Task: estimate the DD-PBE0 result for an O₂ molecule at an interstitial site in amorphous InGaZnO with an In:Ga:Zn ratio of 2:3:1 (site by a void, relaxed structure for q = 0: triplet O₂, r(O–Zn) = 2.21 Å at one end, no O–metal bond at the other) (remark: a learned potential made the glass; not checked against measurements, and a related check on crystals missed; one site in one model).
Answer: transition level (0/2-) below Ec 1.31 eV, acceptor level (0/-) below Ec 1.68 eV and double acceptor level (-/2-) below Ec 0.94 eV

Task: estimate the PBEsol on r2SCAN+rVV10 geometries result for Ga-for-Al substitution at the (112̄0) 180° domain wall of wurtzite-structure AlN (armchair inversion domain boundary, supercell charge 0, wall cross-section 107 Å² per defect, wall advancing without bending) (remark: not checked against measurements).
Answer: energy barrier for the DW to step through the point defect, easy direction of motion 1.877 eV, migration barrier for the domain-wall step through the defect, harder direction 1.877 eV, highest overall energy barrier for domain-wall motion past the defect in the easier direction 1.979 eV, overall DW propagation barrier across the defect site (harder direction) 1.979 eV and Eb of the pristine domain wall (same wall area) 1.873 eV

Task: estimate the r2SCAN result for an O atom (bonded to 3 In and 1 Ga at 1.91 to 2.27 Å) in amorphous InGaZnO₄ cooled from the melt at 270 K/ps (pristine structure from quench run 6) (remark: such values missed their lab check; a learned potential made the glass; the sign means little, as η is near 1).
Answer: C_Q(¹⁷O) -2.69 MHz and EFG asymmetry parameter η 0.90

Q: What does r2SCAN+rVV10//rev-vdW-DF2 give for SiO adsorbed on Al-terminated RuAl(100) (remark: the same calculation in rev-vdW-DF2 missed its lab check)?
A: The adsorption energy (negative values indicate binding) is -2.68 eV and the energy of formation from H₂O(g), SiH₄(g) and H₂(g) is -0.92 eV.

Q: What does HSE06 give for interstitial H near the interface of SiO₂ on Si₀.₇₅Ge₀.₂₅(110) strained to Si (5.2 Å into the amorphous SiO2 from interface 2, bonded to 1 O at charge +1, bonded to 1 Si at charge -1, Fermi level at the VBM of Si0.75Ge0.25, against H2 molecules) (remark: one site in one model; not checked against measurements)?
A: The ΔEf, charge state 0 is 2.38 eV.

Q: What does r2SCAN give for the carbon-hydrogen pair (C_O–Hᵢ) in bixbyite In₂O₃ (Ia3̄) (charge +1, C1 symmetry, local vibrational mode: the 2nd highest of 6, a bend or wag of H across its bond to C)?
A: The Δω_harm (H→D at the defect) is -306.7 1/cm, the ν(H)/ν(D) (harmonic, H → D at the defect) is 1.325, the harmonic vibrational frequency shift on substituting ¹³C for the defect's ¹²C is -3.8 1/cm and the harmonic isotopic shift on replacing ¹⁶O with ¹⁸O at a site 1.49 Å from the defect's C is -3.3 1/cm.

Task: estimate the HSE06-D3(BJ)//r2SCAN+rVV10 result for the reaction Co* + WF6(g) → [1 W in Co's place, with 4 F adsorbed]* + CoF2(g) at a top Co atom (originally bonded to 5 O) on bare CoO(100) (1.42 nm² cell) (remark: not checked against measurements; the new atom lies far from the old one's site).
Answer: reaction energy ΔE of the surface conversion -0.36 eV

Q: What does rev-vdW-DF2//r2SCAN+rVV10 give for the reaction HfCl4 → HfCl3* + Cl* at a full inhibitor layer of ethanol (bound by EtOH → C2H5O* + ½ H2; 6.7 per nm²) on bare TiN(100) (1.78 nm² cell) (remark: not checked against measurements; from a constrained structure, not a true saddle; the top may be a constrained point on the way into the layer)?
A: The ΔE‡ relative to the separated reactants is 1.11 eV and the increase in TS energy caused by the inhibitor, relative to the uninhibited surface, each at its best site is 2.77 eV.

Q: What does HSE06 on r2SCAN geometries give for an In atom (bonded to 6 O; 3.69 Å from the defect) at an O vacancy holding two H (charge 0; as two H on metals; the missing O was bonded to 2 In, 1 Ga and 1 Zn; nearest metals In at 2.1 Å, In at 2.1 Å, Ga at 2.3 Å, Zn at 2.8 Å and Ga at 3.3 Å) in a-In–Ga–Zn–O with cation ratio In:Ga:Zn = 3:1:2 (remark: such values missed their lab check, which had only other elements; a learned potential made the glass; includes a lasting rearrangement of the glass; the sign means little, as η is near 1)?
A: The ¹¹⁵In nuclear quadrupole coupling constant (C_Q) is 394 MHz.

Task: estimate the scalar-relativistic LDA result for the Ca–Ti pair (neutral atoms, isolated) (lowest-energy state found, classical scattering from the repulsive branch, as a function of c.m. collision energy) (remark: not checked against measurements).
Answer: transport cross section at 100 eV 3.28 Å², transport cross section at 300 eV 1.90 Å², transport cross section at 1000 eV 0.956 Å² and transport cross section at 3000 eV 0.441 Å²

Task: estimate the B2GP-PLYP-D3(BJ)//ωB97X-D3(BJ) result for the gas-phase ion-pair formation e⁻ + Ge(dmamp) → Ge⁻ + dmamp⁺ (rearranged) + e⁻ (dmamp: 1-dimethylamino-2-methyl-2-propoxo) (remark: not checked against measurements).
Answer: thermodynamic threshold energy at 0 K 7.85 eV

Task: estimate the r2SCAN+rVV10 with PBEsol's Born charges and ε∞ result for rutile-type TiO₂ ((100) film strained 25% of the way to the lattice of IrO2, space group P42/mnm, the ideal rutile cell's axes, single domain at 0 K and fixed strain) (remark: this method missed its lab check; functionals disagree on whether it's polar; its symmetry isn't settled; undoped rutile TiO2 comes out much too soft).
Answer: mean zero-frequency dielectric permittivity ε(0) 6960, out-of-plane static κ 475, static dielectric constant ε0 in the a direction 475, static relative permittivity along the b axis 473 and zero-frequency relative permittivity for E ∥ c 19940

Q: What does LDA give for wz-Ga₀.₇₅Sc₀.₂₅N with a cation-site Al concentration of 16.7% (cell and ions relaxed to zero stress, one Ga₂₈Sc₁₂Al₈N₄₈ SQS cell, single ferroelectric domain) (remark: not checked against measurements)?
A: The piezoelectric coefficient e33 is 1.76 C/m2, the piezoelectric coefficient e31 is -0.59 C/m2, the piezoelectric coefficient e15 is -0.30 C/m2 and the e31,f is -1.45 C/m2.

Q: What does ωB97M-V//ωB97X-D3(BJ) give for the gas-phase dissociative electron attachment e⁻ + SiMe(NH2)2 → Si(NH2)2 + CH3⁻ (remark: not checked against measurements)?
A: The thermodynamic threshold energy at 0 K is 1.47 eV.

Q: What does r2SCAN-D4//ωB97X-D3(BJ) give for the gas-phase dissociative electron attachment e⁻ + AlMe2(SiH3) → AlMe(SiH3) + CH3⁻ (remark: not checked against measurements)?
A: The thermodynamic threshold energy at 0 K is 3.30 eV.

Q: What does transition-state theory on optB88-vdW//r2SCAN+rVV10 give for the reaction [C2H3O2]* + Hf(OtBu)4 → OtBu* + [C2H3O2]Hf(OtBu)3 (Hf(OtBu)4 = tetrakis(tert-butoxo)hafnium) at a full inhibitor layer of acetic acid (bound by AcOH + NH2* → C2H3O2* + NH3; 4.3 per nm²), less one molecule per cell, on amorphous Si3N4 with 4.3 NH2 and 4.3 NH per nm² (1.16 nm² cell, gas at 10 Pa) (remark: not checked against measurements; an unconfirmed saddle; crowded by its periodic images; its edge-sharing tetrahedra may be unusually reactive; one patch of a glass that a learned potential made; the slab has a lower form; with estimated vibrations)?
A: The log10 of the first-order rate constant for reaction of the adsorbed species, in s⁻¹, at 250 °C is -17.7.